compound	symmetry	functional	result
BeP2	P21/c	r2SCAN meta-GGA	closest Be–P contact distance 2.13 Å
ordered ZnSe0.8S0.2	P3m1	r2SCAN meta-GGA	closest Zn–S contact distance 2.34 Å; closest Zn–Se contact distance 2.44 Å
CaHfN2	R-3m	r2SCAN meta-GGA	closest Hf–N contact distance 2.24 Å; closest Ca–N contact distance 2.48 Å
Ta3O7F	Cmmm	r2SCAN meta-GGA	closest Ta–O contact distance 1.92 Å; closest Ta–F contact distance 2.12 Å